Simulation summary

With RPBE ΔSCF on r²SCAN+rVV10 geometries, we obtain for a surface Rh atom (bonded to H and 9 Rh; level with the adsorbate-free surface's top heavy atom; one of 6 alike) beside reacted SiH3(NEt2) (split into C4H10NSi (on Rh) and 3 × H (on Rh)) on bare Rh(111) (coverage 1.01 per nm²) (remark: its lab check passed, but had no case like this; other products may be lower) a core-level Rh 3d5/2 binding energy (from the Fermi level, calibrated to one measured line) of 306.83 eV and a core-level Rh 3d5/2 binding-energy shift (relative to the substrate's own line) of -0.39 eV.